First-principles data

r2SCAN, of the electrons alone predicts that thorium oxyselenide (ThOSe) (No. 129) has an optical anisotropy Δn of 0.131 and a refractive index of 2.746.